LiMn2Si2Te6 (R3, No. 146) by r2SCAN meta-GGA → crystal density 5.15 g/cc, E_hull (compound itself excluded from the hull) 31 meV atom⁻¹, cohesive energy of the solid 3.23 eV per atom, DOS(EF) 0.15 per eV per atom
Tl12Ru12O41 (Imm2, No. 44) by r2SCAN meta-GGA → crystal density 8.93 g/cc, E_hull (compound itself excluded from the hull) -3 meV atom⁻¹, cohesive energy of the solid 4.39 eV per atom
HfSn2F8 (C2/m) by r²SCAN+rVV10 → crystal density 5.15 g/cc, E_hull (compound itself excluded from the hull) 44 meV atom⁻¹, cohesive energy of the solid 5.05 eV per atom
TaPd5Te2 (I4/mmm, No. 139) by r2SCAN meta-GGA → crystal density 10.17 g/cc, E_hull (compound itself excluded from the hull) 2 meV atom⁻¹, cohesive energy of the solid 4.56 eV per atom, DOS(EF) 0.25 per eV per atom
ScTlB (R-3m, No. 166) by r2SCAN meta-GGA → crystal density 8.49 g/cc, E_hull (compound itself excluded from the hull) 87 meV atom⁻¹, cohesive energy of the solid 4.58 eV per atom, DOS(EF) 0.52 per eV per atom
K4LiCuAs2 (C2/m, No. 12) by r2SCAN meta-GGA → crystal density 2.71 g/cc, E_hull (compound itself excluded from the hull) -6 meV atom⁻¹, cohesive energy of the solid 2.36 eV per atom
Hf2TaC3 (I4/mmm, No. 139) by r2SCAN meta-GGA → crystal density 13.27 g/cc, E_hull (compound itself excluded from the hull) 16 meV atom⁻¹, cohesive energy of the solid 8.23 eV per atom, DOS(EF) 0.20 per eV per atom
LaNiInH2 (Amm2, No. 38) by r2SCAN meta-GGA → crystal density 7.06 g/cc, E_hull (compound itself excluded from the hull) 57 meV atom⁻¹, cohesive energy of the solid 3.62 eV per atom, DOS(EF) 0.29 per eV per atom
Y2CoOs3Si4 (P4mm, No. 99) by r2SCAN meta-GGA → crystal density 9.47 g/cc, E_hull (compound itself excluded from the hull) 127 meV atom⁻¹, cohesive energy of the solid 6.25 eV per atom, DOS(EF) 0.74 per eV per atom
NaBi2OS2Cl (P4/nmm, No. 129) by r²SCAN+rVV10 → crystal density 6.07 g/cc, E_hull (compound itself excluded from the hull) 7 meV atom⁻¹, cohesive energy of the solid 3.53 eV per atom
PbTi8Si15O48 (P1, No. 1) by r²SCANh → crystal density 3.49 g/cc, E_hull (compound itself excluded from the hull) 51 meV atom⁻¹
Ho3Pt2 (P4/mbm, No. 127) by r2SCAN meta-GGA → crystal density 12.77 g/cc, DOS(EF) 0.488 per eV per atom
LaYAl4 (F-43m, No. 216) by r2SCAN meta-GGA → crystal density 4.35 g/cc, E_hull (compound itself excluded from the hull) 28 meV atom⁻¹, cohesive energy of the solid 4.27 eV per atom, DOS(EF) 0.81 per eV per atom
LaAgSe (Pnma, No. 62) by r2SCAN meta-GGA → crystal density 6.69 g/cc, E_hull (compound itself excluded from the hull) 254 meV atom⁻¹, cohesive energy of the solid 4.36 eV per atom, DOS(EF) 0.03 per eV per atom
Nb2AsSe2 (P63/mmc, No. 194) by r2SCAN meta-GGA → crystal density 6.77 g/cc, E_hull (compound itself excluded from the hull) 14 meV atom⁻¹, cohesive energy of the solid 5.07 eV per atom, DOS(EF) 0.56 per eV per atom
AgCuF3 (Pnma, No. 62) by r2SCAN meta-GGA → crystal density 6.08 g/cc, E_hull (compound itself excluded from the hull) -4 meV atom⁻¹, cohesive energy of the solid 3.44 eV per atom